Simulation summary

| crystal | space group | system | method | remark | result |
|---|---|---|---|---|---|
| ordered Hf$_{0.5}$Zr$_{0.5}$O$_{2}$ | Pc | Zn interstitial migration, an ordered alloy, path: the lowest for long-range travel along one line, charge +2 | PBEsol | a rival form or path lies close; not checked against measurements | migration volume (positive if pressure raises the barrier) 1.3 Å³; slope of the migration barrier with tensile biaxial strain in the (001) plane -51 meV/%; slope of the migration barrier with tensile strain under uniaxial stress along [100] -47 meV/% |
| monoclinic HfO$_{2}$ | P2$_{1}$/c | Ta interstitial migration, path: the lowest for long-range travel along one line, charge +2 | HSE06 | a rival form or path lies close; not checked against measurements | migration volume (positive if pressure raises the barrier) 1.0 Å³ |
| wurtzite GaN | P63mc | La migration by the vacancy mechanism, path: the lowest for long-range travel within one plane, on Ga's site, paired with a vacancy of Ga, charge -3 | r2SCAN | a rival form or path lies close; not checked against measurements | migration volume (positive if pressure raises the barrier) 2.6 Å³; slope of the migration barrier with tensile biaxial strain in the (001) plane -98 meV/%; slope of the migration barrier with tensile strain under uniaxial stress along [100] (minimum over orientations) -78 meV/%; slope of the migration barrier with tensile strain under uniaxial stress along [100] (maximum over orientations) -10 meV/% |
| monoclinic ZrO$_{2}$ | P2$_{1}$/c | C interstitial migration, path: the lowest for long-range travel along one line, charge +4 | r2SCAN | a rival form or path lies close; not checked against measurements | migration volume (positive if pressure raises the barrier) -14.5 Å³; slope of the migration barrier with tensile biaxial strain in the (001) plane -104 meV/%; slope of the migration barrier with tensile strain under uniaxial stress along [100] 228 meV/% |
| C | Fd-3m | Mn migration by the interstitial mechanism, path: the lowest for long-range travel, charge +1 | HSE06 | a doubtful electronic state; the same calculation in r2SCAN missed its lab check | migration volume (positive if pressure raises the barrier) 1.5 Å³; slope of the migration barrier with tensile biaxial strain in the (001) plane (minimum over orientations) -120 meV/%; slope of the migration barrier with tensile biaxial strain in the (001) plane (maximum over orientations) -57 meV/%; slope of the migration barrier with tensile strain under uniaxial stress along [110] (minimum over orientations) -143 meV/%; slope of the migration barrier with tensile strain under uniaxial stress along [110] (maximum over orientations) 87 meV/% |
| hcp Ru | - | Ru-vacancy-assisted migration of Ru-site Ge, path: the lowest for long-range travel | PBEsol | a rival form or path lies close; this method missed its lab check | migration volume (positive if pressure raises the barrier) 2.0 Å³; slope of the migration barrier with tensile biaxial strain in the (001) plane -83 meV/%; slope of the migration barrier with tensile strain under uniaxial stress along [100] (minimum over orientations) -73 meV/%; slope of the migration barrier with tensile strain under uniaxial stress along [100] (maximum over orientations) 55 meV/% |
| monoclinic Ga$_{2}$O$_{3}$ | - | B interstitial migration, path: the lowest for long-range travel along one line, charge +3 | HSE06 | a rival form or path lies close; not checked against measurements | migration volume (positive if pressure raises the barrier) 0.6 Å³; slope of the migration barrier with tensile biaxial strain in the (001) plane -95 meV/%; slope of the migration barrier with tensile strain under uniaxial stress along [100] -57 meV/% |